Calculated properties

CGaV2 MAX phase, r2SCAN structure
functional: PBEsol + Boltzmann transport with a constant mean free path
remark: not checked against measurements
three-axis-averaged transverse orbital Δρ/ρ(0) at Bℓ = 100 T nm (ℓ the mean free path): 0.94 %
three-axis-averaged transverse orbital Δρ/ρ(0) at Bℓ = 1000 T nm (ℓ the mean free path): 25 %
orbital Δρ/ρ (B ∥ I, three-axis average, Bℓ = 100 T nm): 0.44 %
orbital Δρ/ρ (B ∥ I, three-axis average, Bℓ = 1000 T nm): 12 %

the reaction MoOI4* → MoI4* + O* on Si-terminated tetragonal MoSi2(112)
functional: harmonic transition-state theory on RPBE//rev-vdW-DF2
remark: an earlier saddle may be higher
log10 of the backward rate constant in site⁻¹ s⁻¹ at 300 °C and unit coverages: 7.5
common logarithm of the reaction probability per molecule striking the surface from the gas at 300 °C: 0.0

one Mo atom on free-standing pristine monolayer 1H-MoS2, at 2% biaxial tension
functional: RPBE on r2SCAN+rVV10 geometries
remark: not checked against measurements; assumes that the spin changes freely
energy barrier for passing through the monolayer from its lowest-energy site: 2.27 eV

L12 Cu3Au (space group Pm-3m)
functional: PBEsol + Boltzmann transport with electron-phonon scattering
remark: the same calculation in r2SCAN missed its lab check
phonon-limited electrical resistivity at 295 K: 3.13 μΩ cm
electron mean free path at 295 K, ρλ/ρ_ph: 30.4 nm

hydroxylated MgO(111), with 13.1 bridging OH per nm², band of the antisymmetric C-H stretch of CH3 bonded to Si (6 modes per cell) at the reacting site after the step O-H* + SiMe3(NMe2) → O-SiMe3* + HNMe2, 0.9 nm² cell
functional: rev-vdW-DF2
remark: the product may have lower forms
d_avg of the bonds involved in the stretching mode: 1.104 Å

monoclinic hafnium dioxide, interstitial Cu (Cu_{i}), net spin 0 μB at charge +1 and 1 μB at charge 0
functional: DFT-HSE06
remark: one charge is never the lowest (negative U); from an extrapolated curve; such barriers missed their lab check, and real ones can be far lower
classical activation energy for electron capture at charge +1, from the CC diagram: 0.02 eV
Marcus electron-capture barrier, q = +1: 0.04 eV

Si(100)-(2×1), with one H on each dimer atom, reaction GeCl4 → GeCl3* + Cl* (opening one of the surface's Si-Si bonds), 1.18 nm² cell, gas at 10 Pa
functional: transition-state theory on r2SCAN+rVV10
remark: this method missed its lab check on sticking probabilities; from a constrained structure, not a true saddle; with estimated vibrations
log10(r_net / s⁻¹) per site at 150 °C, competing reactions neglected: -16.2
log10(r_net / s⁻¹) per site at 250 °C, competing reactions neglected: -13.0
log10(r_net / s⁻¹) per site at 350 °C, competing reactions neglected: -10.8
log10(r_net / s⁻¹) per site at 450 °C, competing reactions neglected: -9.2

amorphous InGaZnO_x (In/Ga/Zn molar ratio 2/1/1), O atom (bonded to 3 In and 1 Zn; to 3 In without the defect; 3.58 Å from the defect) at an O vacancy (charge 0; the missing O was bonded to 3 In and 1 Ga; nearest metals In at 1.5 Å, In at 1.9 Å, Ga at 2.4 Å, In at 2.8 Å and Zn at 3.2 Å)
functional: HSE06 on r2SCAN geometries
remark: such values missed their lab check; a learned potential made the glass; includes a lasting rearrangement of the glass
C_Q (e²qQ/h) of ¹⁷O: 3.18 MHz

α-cristobalite SiO2(101) with 4.9 single silanols per nm², after replacing 3.7 OH per nm² by Cl, 1.63 nm² cell
functional: HSE06//r2SCAN+rVV10
surface-modification-induced change in vacuum level relative to the electrostatic potential at the slab center: 0.50 eV

low-density a-InGaZnO4 model with ρ = 4.75 g·cm⁻³, O atom (neighbours Ga at 1.82 Å (which has 4 O), In at 2.08 Å (5 O), In at 2.18 Å (5 O)), defect-free, quenched sample 1, 1 eV broadening, energy scale calibrated to ZnO's measured peak
functional: LAK with a full core hole on r2SCAN geometries
remark: not checked against measurements; a learned potential made the glass
oxygen K-edge photoabsorption cross section at peak 1 of 4: 0.79 Mb
σ_abs at O K-edge peak 2 of 4: 0.93 Mb
maximum cross-section of the 3rd of 4 peaks in the O K-edge absorption spectrum: 0.64 Mb
absolute height of the 4th of 4 oxygen K-edge XAS peaks: 0.54 Mb

wurtzite GaN (space group P63mc), Fe on Ga's site, net spin 5 μB at charge 0 and 4 μB at charge -1
functional: DFT-HSE06
remark: this level is far from its measurements
mass-weighted atomic displacement between the relaxed 0 and -1 charge states: 0.88 amu^½ Å
maximum ionic displacement between the 0 and -1 charge states: 0.08 Å

one Cr atom on unsupported monolayer h-BN with a hole formed by removing one N and its three neighbours, its 6 rim atoms replaced with O
functional: RPBE on r2SCAN+rVV10 geometries
remark: not checked against measurements
penetration barrier through the sheet from the landing site: 0.80 eV

amorphous InGaZnO_x (In/Ga/Zn molar ratio 1/3/2), Ga atom (bonded to 5 O at 1.87 to 2.00 Å) (the higher in coupling of 2 such), defect-free, quenched sample 7
functional: LAK on r2SCAN geometries
remark: such values missed their lab check; a learned potential made the glass
⁷¹Ga NMR quadrupolar coupling parameter C_Q: -7.4 MHz

chain-C6 adsorbed on Al/Co-terminated CoAl(110), chain-C6: a chain of bare carbon atoms
functional: r2SCAN+rVV10//rev-vdW-DF2
remark: the same calculation in rev-vdW-DF2 missed its lab check; the slab's lower magnetic state isn't used
reaction energy of formation from gaseous CH4 and gaseous H2: 10.90 eV

N on O's site in amorphous In-Ga oxide (In:Ga = 1:5), at an O site originally bonded to Ga at 1.84 Å, Ga at 1.84 Å, Ga at 1.92 Å
functional: DFT-HSE06
remark: a learned potential made the glass; not checked against measurements, and a related check on crystals missed; a single hole may be bound too weakly; one site in one model
charge-state transition level (1-/0) under the CBM: 1.19 eV
charge-state transition level (1-/0) referenced to the VBM: 2.03 eV

SiN(C(CH3)(NCH3))(CH3) on a (0001)-oriented Co surface
functional: optB88-vdW//rev-vdW-DF2
remark: the same calculation in rev-vdW-DF2 missed its lab check
formation energy w.r.t. CH4(g) + NH3(g) + SiH4(g) + H2(g): 2.53 eV